tetragonal CrBa₃O₅ (I4/mcm, tetragonal) | PBEsol+U (remark: has imaginary modes; without LO-TO splitting) | ω_max(Γ): 747 cm⁻¹
orthorhombic La₂OTe₂ (Ibam, orthorhombic), at 600 K | r²SCAN+rVV10 | lattice contribution to the thermal conductivity parallel to a: 0.98 W/m-K | lattice contribution to the b-axis thermal conductivity: 0.93 W/m-K | κ_ph ∥ c: 1.8 W/m-K
orthorhombic Hg₃Rb₂Te₄ (Pbcn, orthorhombic), inner-shell 4f electrons of Hg atoms, reference: mercury, in space group 166 | r2SCAN | BE relative to the VBM: 99.77 eV | core-level binding energy shift: -0.13 eV | core-level binding energy shift due to initial-state effects: -0.71 eV | BE shift due to core-hole screening: 0.59 eV
double perovskite InNaCs₂Cl₆ | r²SCAN+rVV10 | average Cs vibrational frequency ω_av: 52 cm⁻¹ | average Na vibrational frequency ω_av: 171 cm⁻¹ | average In vibrational frequency ω_av: 137 cm⁻¹ | average Cl vibrational frequency ω_av: 146 cm⁻¹